Task: estimate the BLYP+D3(BJ) result for the neutral Sb self-interstitial in Sb2SeTe2 (space group P-1, #2) (30-atom cell).
Answer: calculated gap between filled and empty levels 0.000 eV